Simulation summary

SnHfSr₂O₆ in P2₁/c, monoclinic | r²SCAN, averaged at 300 K | ⟨m_h*⟩ 2.88 m₀
Mo₂BiTlO₈ in Pccm, orthorhombic | r²SCAN, averaged at 300 K | ⟨m_h*⟩ 0.84 m₀
Cd2ZnTeO6 in R3 | r²SCAN, averaged at 300 K | ⟨m_h*⟩ 4.83 m₀
rock-salt MnTe in Fm-3m | r²SCAN+rVV10, averaged at 300 K | ⟨m_h*⟩ 0.28 m₀ [experimental value: MnTe (hexagonal, P63/mmc): hole mass = 0.35 m_e (single crystal, 2.5e+17 carriers per cm³, 100 K, p-type, from thermopower and resistivity)]
La₂GeI₂ in P3̄m1, trigonal | a calculation of effective masses (r²SCAN on HSE06+D3's structure, without spin-orbit coupling) | ⟨m_h*⟩ 1.02 m₀ | electron density-of-states effective mass 1.05 m₀ | m*_e along the lightest axis 0.28 m₀ | m*_e along the heaviest axis 0.85 m₀ | vertical energy gap from the conduction band edge to the next band up 1.95 eV | DOS effective mass m_d* for holes 5.37 m₀
distrontium germanide in Fm3̄m, cubic | r²SCAN+rVV10, averaged at 300 K | ⟨m_h*⟩ 1.52 m₀
aluminum arsenate in I4̄, tetragonal | a calculation of effective masses (r²SCAN on HSE06's structure, without spin-orbit coupling) | ⟨m_h*⟩ 10.35 m₀ | electron density-of-states effective mass 0.56 m₀ | m*_e along the lightest axis 0.55 m₀ | m*_e along the heaviest axis 0.58 m₀ | vertical energy gap from the conduction band edge to the next band up 3.99 eV | DOS effective mass m_d* for holes 14.89 m₀
α-tin tungstate | r²SCAN+rVV10, averaged at 300 K | ⟨m_h*⟩ 2.40 m₀